Computed values

With PBEsol, we obtain for the (11-20) surface of InGaNSb [R3m] (7.8 Å film) a mean distance to the closest neighbouring atom of 2.139 Å, a film thickness t from the outermost nuclear positions of 7.248 Å and a shortest interatomic distance of 1.861 Å.
With LDA, we obtain for the (110) surface of B2 NiAl [Pm-3m] (6.1 Å film) a density of states within about 0.2 eV of the Fermi energy of 0.501 states/eV per atom.
With r2SCAN, we obtain for a scandium-for-zirconium substitution in Zr$_{2}$V$_{3}$Fe [R$\bar{3}$m] (25% Sc) a density of states within about 0.4 eV of the Fermi energy of 0.996 states/eV per atom.
Calculations on Ge$_{5}$C$_{3}$ [P$\bar{4}$3m] with PET-OMAD-S (machine-learned potential) yield an isotropic aggregate V$_{P}$ of 6.553 km s⁻¹, a transverse acoustic velocity v$_{T}$ in polycrystalline form of 3.881 km s⁻¹ and a Θ$_{D}$ (elastic) of 527.0 K.
Calculations on the (110) facet of PdNiAg$_{2}$ [Pmmm] (9.1 Å film) with PBE yield a surface energy σ of 1.0 J/m².
Calculations on a neutral zirconium-on-titanium antisite (site 1 of 2) in ZrTi$_{3}$O$_{8}$ [Cmmm] (24-atom cell) with r2SCAN yield a mean outward displacement of first-shell atoms from the defect site of 0.096 Å and a max. displacement of host atoms of 0.127 Å.
Calculations on the (10$\bar{1}$0) facet of Ca$_{2}$NH [P$\bar{3}$m1] (6.0 Å film) with vdW-DF-C09 yield an E$_{vac}$ − E$_{VBM}$ of 3.3 eV.
Calculations on SrCa3Mg8 [P3m1] with PET-MAD-S 1.6 (machine-learned potential) yield a transverse acoustic velocity v$_{T}$ in polycrystalline form of 3.121 km s⁻¹ and a Θ$_{D}$ (elastic) of 332.9 K.
With SevenNet-l3i5+D3(BJ) (machine-learned potential), we obtain for a neutral oxygen vacancy defect in Zr$_{2}$N$_{2}$O [P2$_{1}$/m] (40-atom cell, from the pure elements) an E$_{f}$ of 4.0 eV.
Calculations on Fe$_{2}$TeSO$_{8}$F$_{2}$ [C2] with PBEsol yield a maximum spin magnetic moment on a single atom of 3.704 Bohr magnetons.
With PET-OMat-S (machine-learned potential), we obtain for Cs2Rb [Fmmm] a volume per atom of 108 Å^3/atom.
Calculations on GeSiO$_{4}$ [P2$_{1}$] with PBE yield a volume per atom of 15 Å^3/atom.
Calculations on neutral interstitial hydrogen in ZrTa$_{2}$C$_{3}$ [P$\bar{3}$m1] (36-atom cell, from the pure elements) with PBEsol yield an E$_{f}$ of 0.9 eV.
With PBEsol, we obtain for the (111) facet of vacancy-ordered double perovskite Cs$_{2}$SnCl$_{6}$ (17.9 Å film) a mean distance to the closest neighbouring atom of 2.708 Å, a film thickness t from the outermost nuclear positions of 14.77 Å and a shortest interatomic distance of 2.442 Å.
Calculations on the (110) facet of Ti$_{2}$MnCo [P4/mmm] (8.3 Å film) with PBE (remark: doubtful) yield a WF of 4.3 eV.
With PET-OMat-S (machine-learned potential), we obtain for AgTlSe2 [R3m] a formation energy from the elements of -0.2 eV atom⁻¹.